DFT results

Y<sub>8</sub>Si<sub>3</sub>Ge<sub>5</sub>O<sub>28</sub> (P1, #1) was studied in LAK (remark: doubtful: it includes the strain energy of another functional's geometry), where its enthalpy of mixing ΔH<sub>mix</sub> from the P43212 end members Y<sub>2</sub>Ge<sub>2</sub>O<sub>7</sub> and Y<sub>2</sub>Si<sub>2</sub>O<sub>7</sub> equals 2.250 meV per atom.